| formula | space group | system | functional | remark | result |
|---|---|---|---|---|---|
| Sc2ZnVO6 | P1 | neutral Sc vacancy (site 2 of 2), 30-atom cell | DFT (r2SCAN) | - | mean outward displacement of first-shell atoms from the defect site 0.149 angstrom; largest displacement magnitude among host-lattice atoms 0.283 angstrom |
| Ir7 Zn1 | Fm-3m, No. 225 | neutral C_{i} defect, Ir-rich case, periodic cell with 32 atoms | rev-vdW-DF2 | doubtful: it includes the strain energy of another functional's geometry | ΔE_f 1.67 eV |
| Pb6 S3 Se4 Sn1 | P1, No. 1 | neutral S_{Se} defect (site 1 of 4), 28-atom simulation cell | hybrid DFT (HSE06) | - | calculated widest DOS gap near the Fermi level E_F 0.508 eV; calculated energy separation between the highest filled and lowest empty states 0.508 eV |
| Hf1 K2 O6 Ta1 | Fm-3m, No. 225 | La_{K} defect, site fraction 1/8 | SG4 | - | density of states within about 0.4 eV of the Fermi energy 0.358 states/eV per atom |
| Br3 Cl1 Cs2 Hg1 | Immm, No. 71 | (100) surface, 13.6-Å-thick slab | HISS+SOC | - | ionization potential 6.14 eV |
| C2 Ta1 V2 | R-3m, No. 166 | Zr_{V} defect, site fraction 1/14 | DFT (r2SCAN) | - | substitution energy E_sub -0.12 eV |
| Heusler TiPd2Al | Fm-3m | Mo substituting for Ti, 1 in 8 | hybrid DFT (HSE06) | - | density of states within about 0.4 eV of the Fermi energy 0.543 states/eV per atom |
| La2Cu2GeSn | P-6m2 | Ga substituting for Ge, 1 in 4 | vdW-DF-cx | - | density of states within about 0.4 eV of the Fermi energy 0.600 states/eV per atom |